Simulation summary

formula, system, functional, remark, "vertical ionization energy from occupied level 31 (counted from the HOMO, degenerate levels as one) [eV]", "vertical ionization energy from occupied level 32 (counted from the HOMO, degenerate levels as one) [eV]", "vertical ionization energy from occupied level 33 (counted from the HOMO, degenerate levels as one) [eV]", "vertical ionization energy from occupied level 34 (counted from the HOMO, degenerate levels as one) [eV]", "vertical ionization energy from occupied level 35 (counted from the HOMO, degenerate levels as one) [eV]", "vertical ionization energy from occupied level 36 (counted from the HOMO, degenerate levels as one) [eV]"
gaseous NiCl2(cod), "name: dichloro(1,5-cyclooctadiene)nickel", G0W0@ωB97X-D3(BJ)//ωB97X-D3(BJ), not checked against measurements, 15.6, 15.7, 16.5, 17.4, 18.3, 19.1